Formula & System & Theory & Remark & Result \\
\hline
reaction AlCpCl* → Al(Cp)* + Cl* on Al-terminated RuAl(100) & - & rev-vdW-DF2 & this method missed its lab check; the top lies below the separated reactants or products & energy barrier for the surface reaction from the adsorbed initial state 0.29 eV \\
In-Ga-Zn oxide (amorphous, 10:1:1 metal atomic ratio) & In atom (neighbours O at 2.04, 2.08, 2.19, 2.21 and 2.23 Å; nearest metal Ga at 3.11 Å; 4.12 Å from the defect) at interstitial H (charge 0; as H on metal; nearest metals Zn at 1.7 Å, In at 2.2 Å, In at 2.8 Å, In at 3.0 Å and Ga at 3.2 Å) & HSE06 on r²SCAN geometries & a learned potential made the glass; the structure isn't a minimum in HSE06; this method's Ga and In couplings were 30 to 70% too small in two measured radicals; the isotropic part lacks core polarization; this form is never the stable one in HSE06 & ¹¹⁵In Fermi contact hyperfine coupling -89.8 MHz; principal value of A(¹¹⁵In) with the smallest magnitude -83.2 MHz; middle eigenvalue of the In-115 hyperfine matrix (ordered by magnitude) -92.5 MHz; principal ¹¹⁵In hyperfine coupling constant of greatest magnitude -93.7 MHz \\
the gas-phase dissociative electron attachment e⁻ + CBr3I → CBr2I + Br⁻ & - & r²SCAN-D4//ωB97X-D3(BJ) & not checked against measurements & 0 K thermochemical limit for the reaction -1.26 eV \\
aqueous [RuF(OH)3(H2O)2] & octahedral, triplet & ωB97M-V/SMD//B3LYP-D4 with no outer waters & - & IAO-derived charge on the ruthenium atom 1.70 e; net charge on the F ligand from IAO population analysis -0.66 e; average IAO charge per water ligand 0.17 e; average intrinsic atomic orbital (IAO) charge per OH ligand -0.46 e; intrinsic atomic orbital (IAO) charge of the most positive hydrogen 0.444 e; spin population on Ru 1.63 \\